First-principles data

S3SbSc4 (space group P6_3/mmc) by SCAN+rVV10 → N(E) within ~0.4 eV of EF 0.471 states/eV per atom
Ge3SiC (space group C2/m), neutral C-on-Si antisite, 30-atom cell by r²SCAN → N(E) within ~0.4 eV of EF 0.060 states/eV per atom
AgCuO2 (space group P63/mmc), neutral O vacancy, 32-atom cell by HSE → N(E) within ~0.4 eV of EF 0.070 states/eV per atom, spin polarization near EF -96.43 %, M_tot per cell 14 μB, maximum local spin moment 1.060 μB
Sc4Ru2NiGa (space group R-3m) by GGA-PBEsol → N(E) within ~0.4 eV of EF 0.547 states/eV per atom